formula	system	functional	remark	change in specific resistance relative to the clean grain boundary [fΩ m²]	resistance–area product (RA) [fΩ m²]	R̄ [%]	Landauer G/A [×10¹⁵ S/m²]
H-decorated Σ11 (332)[1-10] STGB of FCC Cu	interstitial site, solute coverage 0.83 atoms/nm²	LAK + Landauer transport	the same calculation in r2SCAN missed its lab check on pure metals' clean boundaries; may not be converged	0.019	0.205	18.7	0.9108
Mo impurity in a Σ5(001) twist boundary of FCC Rh	substitutional solute on the Rh site, 1.38 atoms nm⁻²	PBEsol + Landauer transport	the same calculation in r2SCAN missed its lab check on pure metals' clean boundaries; may not be converged	0.039	0.460	52.1	1.133
Σ5 (310) symmetric tilt grain boundary about the [001] axis in L12 Al3Sc, with W substituting for Al	solute coverage of 0.95 nm⁻²	r2SCAN + Landauer transport	this method missed its lab check on pure metals' clean boundaries; may not be converged	0.11	1.90	52.3	0.2759
O at the Σ5 (310)[001] symmetric tilt grain boundary in bcc W	interstitial, 6.3 solute atoms per nm²	r2SCAN + Landauer transport	this method missed its lab check on pure metals' clean boundaries; the solute changed the boundary's structure; may not be converged	0.94	2.07	64.3	0.3106
Cu substituting for Si at the Σ3 (112)[1-10] symmetric tilt grain boundary in fluorite CoSi2	0.96 solute atoms per nm²	r2SCAN + Landauer transport	this method missed its lab check on pure metals' clean boundaries; may not be converged	0.050	1.76	58.8	0.3344
Mn at the Σ5 (001) twist grain boundary in bcc Mo	substituting for Mo, 2.01 solute atoms per nm²	r2SCAN + Landauer transport	this method missed its lab check on pure metals' clean boundaries; what a magnetic solute adds depends strongly on the functional; the functionals differ on the solute's moment; may not be converged	0.030	1.15	58.7	0.5103
Ni at a (11-23)[1-100] STGB in hcp Ru	substitutional solute on the Ru site, 1.21 atoms nm⁻²	LAK + Landauer transport	the same calculation in r2SCAN missed its lab check on pure metals' clean boundaries; may not be converged	-0.011	0.646	53.1	0.8211
Ni substituting for Al at the Σ5 (310)[001] symmetric tilt grain boundary in θ-CuAl2	solute coverage of 1.1 nm⁻²	r2SCAN + Landauer transport	this method missed its lab check on pure metals' clean boundaries; may include another fault beside the boundary; may not be converged	0.070	0.572	34.7	0.6054
W substituting for Ti at the (131) twin boundary in C54 TiSi2	1.37 solute atoms per nm², with a the shortest axis and c the longest	PBEsol + Landauer transport	the same calculation in r2SCAN missed its lab check on pure metals' clean boundaries; the solute hardly binds there; the solute's site lies off the boundary plane; may not be converged	0.26	2.18	57.6	0.2644
Co at the coherent twin boundary of a Σ3 (111)[1-10] symmetric tilt bicrystal of fcc Ir	substitutional solute on the Ir site, 1.3 atoms nm⁻²	r2SCAN + Landauer transport	this method missed its lab check on pure metals' clean boundaries; the functionals differ widely on the added resistance; what a magnetic solute adds depends strongly on the functional; may not be converged	0.0637	0.162	23.4	1.449
NiAl (CsCl structure) Σ3 (111)[1-10] STGB containing Ta substituted for Al	solute coverage of 3.52 nm⁻²	r2SCAN + Landauer transport	this method missed its lab check on pure metals' clean boundaries; may not be converged	0.846	1.55	62.5	0.4045
Mn substituting for Al at the Σ9 (221)[1-10] symmetric tilt grain boundary in CsCl-type RuAl	3.75 solute atoms per nm²	LDA + Landauer transport	the same calculation in r2SCAN missed its lab check on pure metals' clean boundaries; the solute hardly binds there; the solute's site lies off the boundary plane; what a magnetic solute adds depends strongly on the functional; may not be converged	0.309	1.13	60.8	0.5404